1. InAl4 in I4/mmm, neutral N interstitial, 25-atom cell, In-rich: PET-MAD-S 1.6 (machine-learned potential) E$_f$ -0.84 eV
2. TaTi3N4 in P-3m1, neutral Ta vacancy, 32-atom cell, from the pure elements: WC (remark: doubtful: it includes the strain energy of another functional's geometry) E$_f$ 2.85 eV